Relaxed structures from a DFT study of interstitial Li at the C core of the 30° Shockley partial in SiC (F-43m)

They can include metastable forms and reference structures, such as a clean host or a free molecule. Learned potentials proposed many of the starting structures, and made any amorphous part.

The defect in the dipole's cell (C288LiSi288, charge +3), relaxed in r2SCAN:
577
Lattice="16.4965 -15.1155 0.7512 15.6266 15.1155 -0.6638 0 0 12.3218" pbc="T T T"
C 9.607 7.226 -0.275
Si 20.337 5.351 -0.161
C 20.322 7.225 -0.17
Si 11.405 7.849 -0.193
Si 22.092 7.857 -0.226
C 11.419 9.748 -0.176
Si 13.276 2.824 -0.091
Si 18.615 2.833 -0.07
C 13.223 4.709 -0.143
C 18.574 4.713 -0.118
Si 15.004 5.336 -0.121
C 14.985 7.222 -0.135
Si 16.764 7.847 -0.129
C 16.766 9.733 -0.107
Si 13.218 10.366 -0.115
Si 18.542 10.352 -0.124
C 18.557 12.237 -0.072
Si 11.683 0.297 0.047
Si 16.943 0.312 0.044
C 16.857 2.196 -0.047
C 13.26 12.262 -0.048
Si 15.064 12.894 -0.025
C 9.987 -0.375 0.135
C 15.184 -0.32 0.057
Si 9.995 -2.268 0.233
Si 20.643 -2.199 0.193
C 22.521 -5.336 0.32
C 24.324 -2.763 0.341
Si 8.253 -4.817 0.365
Si 24.313 -4.697 0.389
C 8.273 -2.994 0.359
C 6.464 -5.396 0.454
Si 4.691 -2.269 0.562
Si 26.156 -2.211 0.615
C 4.696 -0.375 0.718
C 31.673 -0.324 0.838
Si 3.019 0.312 0.755
C 26.324 -0.304 0.86
Si 29.926 0.321 0.879
C 3.235 2.202 0.908
Si 5.055 2.813 0.974
Si 26.556 2.911 1.113
C 5.099 4.704 1.052
Si 24.765 0.516 1.188
C 26.55 4.767 1.159
Si 6.902 5.316 1.189
Si 8.707 7.863 1.241
C 7.361 -0.497 1.26
C 8.79 2.142 1.316
C 24.782 2.309 1.259
C 10.526 4.699 1.326
Si 22.995 5.385 1.291
C 22.988 7.247 1.299
Si 10.573 2.809 1.385
Si 21.26 2.859 1.414
C 15.904 4.709 1.428
C 21.237 4.731 1.372
Si 12.316 5.333 1.38
Si 17.675 5.34 1.42
C 12.302 7.224 1.361
C 17.657 7.221 1.407
Si 14.092 7.848 1.402
Si 19.43 7.848 1.381
C 14.101 9.74 1.425
C 19.429 9.727 1.398
Si 15.889 10.364 1.443
C 14.182 2.193 1.474
C 19.52 2.204 1.478
Si 15.952 2.826 1.478
C 15.925 12.256 1.503
Si 17.711 12.887 1.497
C 12.531 -0.328 1.623
C 17.861 -0.319 1.598
C 23.208 -0.285 1.606
Si 8.999 0.266 1.579
Si 14.287 0.309 1.588
Si 19.61 0.324 1.577
C 14.401 -12.902 1.682
Si 16.188 -12.269 1.664
C 16.232 -10.382 1.726
Si 18.019 -9.754 1.74
Si 16.224 -4.719 1.739
C 16.181 -2.834 1.692
Si 12.615 -2.213 1.708
Si 17.949 -2.205 1.692
Si 12.7 -9.729 1.771
C 12.693 -7.855 1.793
C 18.034 -7.864 1.763
Si 14.47 -7.228 1.762
Si 19.821 -7.24 1.801
C 14.45 -5.347 1.752
C 19.817 -5.345 1.784
Si 10.891 -4.738 1.816
Si 21.602 -4.718 1.833
C 10.859 -2.857 1.783
C 21.578 -2.815 1.775
Si 7.356 -2.308 1.839
Si 23.363 -2.188 1.819
C 23.414 -7.891 1.918
Si 9.138 -7.247 1.894
C 9.126 -5.381 1.907
C 25.216 -5.336 1.965
Si 5.576 -4.774 2.011
C 5.59 -2.904 2.043
Si 27.021 -4.737 2.102
Si 5.794 0.269 2.138
C 27.052 -2.829 2.168
Si 28.874 -2.221 2.247
C 2.171 -0.332 2.282
Si 0.43 0.315 2.322
C 28.989 -0.319 2.393
Si 27.275 0.363 2.462
C 5.987 2.148 2.502
C 27.378 2.238 2.632
Si 25.668 5.387 2.725
Si 7.818 2.743 2.78
Si 23.872 2.921 2.826
C 7.813 4.66 2.762
C 23.891 4.767 2.814
Si 9.608 5.317 2.839
C 9.607 7.225 2.806
C 13.22 4.706 2.938
Si 20.337 5.353 2.919
C 14.986 7.223 2.946
C 20.324 7.229 2.91
Si 11.403 7.851 2.887
Si 22.094 7.864 2.853
C 11.415 9.753 2.904
C 11.486 2.181 2.964
C 16.858 2.196 3.03
C 22.158 2.231 2.958
Si 13.27 2.818 2.992
Si 18.614 2.834 3.009
C 18.575 4.714 2.96
Si 15.003 5.335 2.96
Si 16.767 7.849 2.951
C 16.775 9.738 2.972
Si 13.214 10.368 2.965
Si 18.556 10.362 2.955
C 13.249 12.265 3.03
C 18.596 12.255 3.005
C 15.198 -0.322 3.132
C 20.523 -0.312 3.145
Si 11.59 0.3 3.135
Si 16.949 0.312 3.119
Si 22.238 0.368 3.089
Si 15.051 12.893 3.054
C 17.056 -12.906 3.194
Si 13.542 -12.254 3.241
Si 18.854 -12.277 3.209
C 13.515 -2.842 3.246
Si 15.276 -2.208 3.219
C 9.792 -0.346 3.216
C 13.568 -10.373 3.297
C 18.904 -10.388 3.279
Si 20.7 -9.769 3.336
Si 15.351 -9.745 3.276
C 15.356 -7.86 3.299
Si 11.805 -7.235 3.346
Si 17.138 -7.234 3.3
C 11.788 -5.36 3.34
C 17.124 -5.347 3.288
Si 13.556 -4.724 3.293
Si 18.904 -4.722 3.307
C 18.865 -2.832 3.256
Si 9.946 -2.223 3.314
Si 20.637 -2.203 3.278
C 10.033 -7.871 3.406
C 20.721 -7.872 3.353
Si 22.513 -7.249 3.431
C 22.518 -5.338 3.402
C 8.179 -2.818 3.449
C 24.317 -2.77 3.428
C 6.457 -5.38 3.535
Si 8.218 -4.738 3.451
Si 24.311 -4.704 3.473
Si 4.763 -2.252 3.625
Si 26.146 -2.211 3.702
C 4.941 -0.356 3.721
Si 3.138 0.3 3.805
C 26.296 -0.298 3.942
C 31.634 -0.324 3.917
Si 29.894 0.325 3.964
C 3.258 2.194 3.983
Si 5.069 2.809 4.044
C 5.104 4.705 4.128
Si 26.547 2.912 4.209
C 26.546 4.767 4.246
Si 6.905 5.317 4.26
Si 8.708 7.865 4.32
Si 24.752 0.518 4.367
C 8.753 2.124 4.406
C 24.772 2.312 4.354
C 10.519 4.691 4.408
Si 22.99 5.387 4.373
C 12.301 7.223 4.44
C 22.986 7.248 4.371
Si 10.557 2.795 4.467
Si 21.251 2.858 4.503
C 15.905 4.709 4.508
C 21.234 4.73 4.451
Si 12.313 5.329 4.46
Si 17.676 5.339 4.5
C 17.657 7.221 4.488
Si 14.092 7.848 4.481
Si 19.429 7.848 4.461
C 14.102 9.741 4.502
C 19.427 9.726 4.482
Si 15.891 10.366 4.52
Si 14.288 0.308 4.647
C 14.187 2.193 4.551
C 19.511 2.203 4.556
Si 15.954 2.825 4.557
C 15.929 12.258 4.574
Si 17.717 12.891 4.563
Si 16.182 -12.267 4.745
C 12.536 -0.33 4.667
C 17.846 -0.321 4.675
C 23.183 -0.289 4.683
Si 19.59 0.321 4.66
C 14.39 -12.9 4.763
C 16.228 -10.381 4.807
Si 18.016 -9.752 4.819
C 18.032 -7.864 4.844
Si 14.468 -7.23 4.845
C 14.448 -5.348 4.835
Si 16.221 -4.721 4.821
C 10.858 -2.859 4.835
C 16.176 -2.836 4.774
Si 12.613 -2.215 4.773
Si 17.942 -2.207 4.773
Si 8.931 0.26 4.82
Si 12.698 -9.73 4.856
C 12.691 -7.856 4.876
Si 19.819 -7.241 4.881
C 19.814 -5.347 4.865
Si 10.891 -4.739 4.881
Si 21.599 -4.718 4.916
C 21.571 -2.817 4.858
Si 23.354 -2.186 4.908
C 23.415 -7.889 4.996
Si 9.137 -7.25 4.954
C 9.127 -5.385 4.952
C 25.215 -5.336 5.047
Si 5.572 -4.775 5.1
C 5.577 -2.907 5.149
Si 7.337 -2.301 5.1
Si 27.019 -4.73 5.185
C 27.045 -2.82 5.254
Si 28.868 -2.217 5.33
C 2.189 -0.326 5.315
Si 0.439 0.315 5.37
Si 5.72 0.287 5.359
C 28.973 -0.316 5.481
Si 27.25 0.364 5.589
C 5.957 2.174 5.601
C 7.34 -0.491 5.677
C 27.372 2.239 5.721
C 7.808 4.674 5.841
Si 25.658 5.396 5.811
Si 7.799 2.764 5.851
Si 23.864 2.93 5.924
C 23.879 4.782 5.892
Si 9.609 5.322 5.918
C 9.608 7.229 5.886
Si 22.092 7.857 5.932
C 11.508 2.184 6.039
C 22.148 2.226 6.035
C 13.226 4.71 6.017
C 18.573 4.713 6.042
Si 15.006 5.337 6.039
Si 20.336 5.351 6.001
C 14.987 7.224 6.025
C 20.322 7.225 5.99
Si 16.766 7.849 6.031
Si 11.405 7.853 5.966
C 11.419 9.754 5.981
Si 13.218 10.369 6.043
Si 18.546 10.357 6.035
C 16.856 2.195 6.113
Si 13.28 2.825 6.068
Si 18.613 2.832 6.093
C 16.769 9.735 6.052
C 18.564 12.244 6.085
C 13.259 12.265 6.106
Si 15.063 12.895 6.13
C 15.181 -0.322 6.214
C 20.49 -0.31 6.21
Si 11.674 0.299 6.201
Si 16.939 0.31 6.2
Si 22.214 0.349 6.171
C 17.06 -12.906 6.267
Si 13.534 -12.255 6.326
Si 18.859 -12.276 6.281
C 13.504 -2.837 6.327
C 18.857 -2.835 6.335
Si 15.268 -2.207 6.3
C 9.977 -0.362 6.276
C 13.566 -10.374 6.379
C 18.906 -10.387 6.355
Si 20.702 -9.77 6.411
Si 15.349 -9.746 6.357
C 15.356 -7.862 6.38
C 20.722 -7.873 6.434
Si 11.8 -7.229 6.428
Si 17.137 -7.235 6.381
C 11.778 -5.351 6.42
C 17.123 -5.349 6.369
Si 13.55 -4.721 6.374
Si 18.901 -4.724 6.388
Si 9.992 -2.255 6.388
Si 20.625 -2.199 6.356
C 10.024 -7.853 6.487
Si 22.513 -7.245 6.508
C 22.517 -5.337 6.482
Si 8.254 -4.817 6.525
C 8.275 -2.995 6.519
C 24.316 -2.769 6.508
C 6.465 -5.395 6.612
Si 24.311 -4.698 6.554
Si 4.701 -2.248 6.702
Si 26.142 -2.184 6.797
C 4.72 -0.347 6.801
Si 3.035 0.317 6.895
C 31.668 -0.322 6.987
Si 29.92 0.323 7.037
C 26.281 -0.28 7.072
C 3.238 2.207 7.071
Si 5.057 2.82 7.125
C 5.101 4.71 7.218
Si 26.522 2.91 7.295
C 26.545 4.77 7.325
Si 6.901 5.333 7.333
C 7.368 -0.501 7.417
C 24.749 2.352 7.423
Si 8.71 7.871 7.399
C 8.802 2.153 7.452
Si 10.585 2.814 7.533
C 10.531 4.705 7.485
C 21.235 4.731 7.534
Si 12.321 5.336 7.538
Si 22.99 5.396 7.455
C 12.305 7.228 7.52
C 22.985 7.257 7.456
Si 19.431 7.85 7.541
C 14.185 2.194 7.635
C 19.514 2.204 7.641
Si 15.954 2.825 7.64
Si 21.258 2.854 7.583
C 15.905 4.71 7.59
Si 17.677 5.34 7.581
C 17.658 7.223 7.568
Si 14.094 7.851 7.561
C 14.104 9.744 7.583
C 19.43 9.73 7.558
Si 15.891 10.367 7.601
C 23.087 -0.311 7.691
Si 9.006 0.271 7.725
Si 14.288 0.309 7.747
Si 19.591 0.32 7.737
Si 24.719 0.535 7.747
C 15.929 12.259 7.659
Si 17.716 12.89 7.651
C 14.396 -12.901 7.84
Si 16.185 -12.269 7.822
C 12.533 -0.327 7.779
C 17.846 -0.321 7.758
C 16.23 -10.382 7.886
Si 18.017 -9.754 7.899
Si 12.694 -9.73 7.935
C 18.032 -7.866 7.924
Si 14.467 -7.229 7.924
C 14.448 -5.348 7.913
C 19.811 -5.35 7.944
Si 16.221 -4.721 7.9
C 10.859 -2.854 7.94
C 16.175 -2.836 7.853
C 21.557 -2.826 7.935
Si 12.615 -2.212 7.867
Si 17.941 -2.207 7.853
C 12.692 -7.855 7.954
Si 19.818 -7.241 7.96
Si 10.891 -4.736 7.975
Si 21.595 -4.719 7.995
Si 7.361 -2.309 7.999
Si 23.33 -2.171 7.965
C 23.415 -7.881 8.076
Si 9.137 -7.244 8.056
C 9.126 -5.379 8.068
C 25.219 -5.332 8.126
Si 5.576 -4.768 8.168
C 5.589 -2.892 8.196
Si 5.769 0.25 8.229
Si 27.025 -4.73 8.262
C 27.061 -2.829 8.329
Si 28.883 -2.218 8.406
C 2.184 -0.328 8.43
Si 0.437 0.315 8.474
C 29.023 -0.32 8.552
Si 27.301 0.336 8.637
C 6.007 2.153 8.669
C 27.378 2.229 8.794
Si 7.858 2.831 8.865
C 7.821 4.7 8.913
Si 25.663 5.395 8.89
Si 23.886 2.959 8.993
C 23.879 4.803 8.979
Si 9.623 5.335 8.996
C 9.612 7.234 8.966
Si 11.408 7.855 9.046
Si 22.094 7.869 9.014
C 11.487 2.183 9.123
C 22.166 2.228 9.119
C 13.222 4.708 9.098
C 18.576 4.715 9.123
Si 15.005 5.336 9.121
Si 20.339 5.354 9.081
C 14.987 7.225 9.106
C 20.324 7.231 9.071
Si 16.768 7.851 9.112
C 16.775 9.741 9.133
C 11.421 9.752 9.062
Si 13.218 10.369 9.125
Si 18.556 10.364 9.116
Si 22.22 0.34 9.234
C 16.859 2.196 9.194
Si 13.273 2.82 9.152
Si 18.616 2.834 9.173
C 13.258 12.264 9.19
C 18.597 12.258 9.165
Si 15.058 12.894 9.213
C 15.198 -0.322 9.296
C 20.494 -0.312 9.305
Si 11.603 0.302 9.291
Si 16.949 0.312 9.284
C 17.056 -12.905 9.351
Si 13.534 -12.258 9.401
Si 18.85 -12.273 9.363
C 18.905 -10.385 9.44
Si 15.35 -9.746 9.436
C 17.123 -5.348 9.449
C 13.515 -2.841 9.407
C 18.858 -2.834 9.417
Si 15.276 -2.207 9.381
Si 20.628 -2.201 9.437
C 9.805 -0.346 9.374
C 13.568 -10.374 9.457
Si 20.699 -9.761 9.494
C 15.356 -7.861 9.46
C 20.722 -7.867 9.515
Si 11.806 -7.231 9.507
Si 17.137 -7.234 9.461
C 11.788 -5.357 9.5
Si 13.556 -4.723 9.454
Si 18.902 -4.723 9.468
Si 9.951 -2.229 9.472
C 10.034 -7.863 9.568
Si 22.515 -7.242 9.591
C 22.522 -5.332 9.561
Si 8.219 -4.737 9.612
Si 24.316 -4.687 9.629
C 8.181 -2.817 9.611
C 24.331 -2.749 9.578
C 6.456 -5.373 9.695
Si 4.764 -2.254 9.783
Si 26.179 -2.194 9.871
C 4.945 -0.348 9.882
Si 3.132 0.304 9.961
C 31.656 -0.324 10.076
Si 29.918 0.321 10.123
Si 24.784 0.532 10.133
C 3.251 2.197 10.14
C 26.423 -0.317 10.17
Li 6.985 1.158 10.201
Si 5.041 2.826 10.207
C 5.105 4.709 10.29
Si 26.547 2.915 10.369
C 26.555 4.775 10.405
Si 6.906 5.322 10.426
C 24.789 2.346 10.506
Si 22.991 5.397 10.536
C 22.985 7.257 10.538
Si 8.709 7.869 10.48
C 8.75 2.124 10.57
Si 10.565 2.797 10.627
C 10.517 4.691 10.568
C 21.237 4.732 10.614
Si 12.315 5.329 10.621
C 12.301 7.222 10.601
C 17.657 7.222 10.649
Si 14.092 7.848 10.642
Si 19.43 7.848 10.622
C 19.426 9.727 10.643
C 14.186 2.194 10.713
C 19.519 2.205 10.722
Si 15.954 2.826 10.719
Si 21.262 2.857 10.655
C 15.905 4.71 10.67
Si 17.676 5.34 10.661
C 14.103 9.741 10.664
Si 15.891 10.365 10.682
C 15.93 12.258 10.737
Si 17.718 12.889 10.726
C 12.538 -0.329 10.831
C 17.853 -0.319 10.847
C 23.217 -0.271 10.807
Si 14.291 0.308 10.811
Si 19.599 0.323 10.823
C 14.397 -12.901 10.92
Si 16.184 -12.267 10.903
C 16.178 -2.834 10.937
Si 12.616 -2.215 10.935
Si 17.945 -2.205 10.936
C 16.231 -10.38 10.966
Si 18.017 -9.75 10.98
Si 12.7 -9.726 11.015
C 12.695 -7.852 11.037
C 18.034 -7.862 11.005
Si 14.47 -7.227 11.005
Si 19.821 -7.237 11.042
C 14.45 -5.346 10.996
C 19.817 -5.343 11.025
Si 10.893 -4.739 11.042
Si 16.223 -4.719 10.982
C 10.859 -2.859 10.997
C 21.579 -2.811 11.013
Si 23.364 -2.157 11.046
Si 9.009 0.233 11.001
Si 9.138 -7.246 11.116
C 9.127 -5.381 11.114
Si 21.604 -4.712 11.073
C 23.416 -7.888 11.158
C 25.218 -5.332 11.205
Si 5.571 -4.774 11.263
Si 27.026 -4.738 11.345
C 5.573 -2.902 11.315
Si 7.337 -2.305 11.26
C 27.064 -2.841 11.416
Si 28.884 -2.218 11.493
C 2.197 -0.327 11.481
Si 0.443 0.314 11.536
Si 5.63 0.217 11.617
C 29.023 -0.32 11.652
Si 27.301 0.345 11.698
C 7.327 -0.482 11.826
C 5.945 2.141 11.754
C 27.391 2.23 11.873
Si 23.893 2.928 12.043
C 7.806 4.668 12.005
Si 25.665 5.399 11.965
Si 7.816 2.768 12.055
C 23.889 4.78 12.057
Si 9.61 5.321 12.082
C 11.499 2.181 12.203
C 22.17 2.238 12.197
Si 22.26 0.371 12.29
C 17.06 -12.907 12.428
Si 18.854 -12.276 12.446
C 20.536 -0.307 12.384
Si 13.543 -12.257 12.482
C 13.572 -10.373 12.538
C 18.907 -10.387 12.516
Si 15.353 -9.744 12.517
C 15.359 -7.86 12.54
Si 17.139 -7.233 12.542
C 17.127 -5.345 12.53
Si 13.552 -4.72 12.535
Si 18.906 -4.72 12.548
C 13.506 -2.836 12.489
C 18.869 -2.829 12.497
Si 15.271 -2.206 12.462
Si 20.701 -9.767 12.577
C 10.026 -7.851 12.648
C 20.723 -7.871 12.594
Si 11.803 -7.227 12.587
C 11.78 -5.35 12.582
Si 22.515 -7.247 12.672
